First-principles data

| formula | symmetry | system | experiment | functional | remark | surface energy σ [J/m^2] |
|---|---|---|---|---|---|---|
| WMo4(010) slab | No. 69 | film thickness 4.4 Å | - | DFT-PBEsol | - | 3.09 |
| nickeline (NiAs) | - | (11-20)-oriented surface, film thickness 3.6 Å | - | DFT (LDA) | doubtful: it includes the strain energy of another functional's geometry | 0.92 |
| MgCdS2(11-20) slab | No. 156 | film thickness 8.1 Å | - | r²SCAN+D4 | - | 0.61 |
| moganite (SiO2) | - | (001)-oriented surface, film thickness 13.7 Å | SiO2 (phase not stated): mean surface energy = 0.307 J/m² (silica) | DFT (LDA) | - | 2.45 |
| NaCl-type ScS(001) slab | - | film thickness 10.3 Å | - | DFT-PBEsol | - | 0.65 |
| HfSiC2(11-20) slab | No. 156 | film thickness 5.0 Å | - | DFT-PBEsol | - | 1.96 |
| fcc Co(110) slab | - | film thickness 3.7 Å | Co (Fm-3m): mean surface energy = 2.282 J/m² (high temperature, near melting point) | r²SCAN+rVV10 | doubtful: it includes the strain energy of another functional's geometry | 2.98 |
| Cd3Zn2Se4Te | Cm | (010) surface, 4.3 Å film | - | PBE+D3 | doubtful: it includes the strain energy of another functional's geometry | 0.44 |
| CoAl2(11-20) slab | No. 164 | film thickness 6.9 Å | - | AM05 | doubtful: it includes the strain energy of another functional's geometry | 1.91 |
| Al2GaP2As(010) slab | No. 44 | film thickness 5.9 Å | - | RPBE+D3 | doubtful: it includes the strain energy of another functional's geometry | 1.03 |
| β-Ge3N4(0001) slab | No. 176 | film thickness 7.8 Å | - | PBEsol+D3(BJ) | doubtful: it includes the strain energy of another functional's geometry | 2.36 |
| CoNi2Si6 | I4/mmm | (100) surface, 5.7 Å film | - | PW91 | doubtful: it includes the strain energy of another functional's geometry | 1.52 |
| β-RuP4(010) slab | No. 2 | film thickness 13.2 Å | - | DFT-PBE | - | 1.55 |
| Y2AlSi2(100) slab | No. 71 | film thickness 8.1 Å | - | DFT-r2SCAN | doubtful: it includes the strain energy of another functional's geometry | 1.48 |
| monoclinic Ba2BiTaO6(010) slab | - | film thickness 9.1 Å | - | MACE-MPA-0 (machine-learned potential) | - | 0.81 |
| trigonal Te(10-11) slab | No. 152 | film thickness 9.5 Å | - | DFT (LDA) | - | 0.31 |